DFT results

With PBEsol, we obtain for NiCuAl2 (space group P4/mmm, no. 123) an elastic stiffness coefficient c13 of 134.6 GPa, an elastic stiffness coefficient c33 of 194.2 GPa, an elastic stiffness coefficient c44 of 119.1 GPa, a Poisson's ratio (Voigt–Reuss–Hill average) of 0.308, a longitudinal acoustic velocity (polycrystalline average) of 6.396 km s⁻¹ and a polycrystalline shear wave velocity of 3.369 km s⁻¹.